Calculated properties

Compound; Symmetry; Theory; Result
Al5ZnS8; F-43m; r2SCAN; "small-sphere absorption in water over the 400–700 nm range 2.2 μm²/μm³; small-sphere absorption in water over the 700–1350 nm range 22 μm²/μm³"
GaTcTi2; P4/mmm; r2SCAN; "imaginary dielectric function ε2 (interband only) at 0.5 eV 27; imaginary dielectric function ε2 (interband only) at 0.75 eV 26; imaginary dielectric function ε2 (interband only) at 1 eV 29; imaginary dielectric function ε2 (interband only) at 1.25 eV 32; imaginary dielectric function ε2 (interband only) at 1.5 eV 27; imaginary dielectric function ε2 (interband only) at 2 eV 27"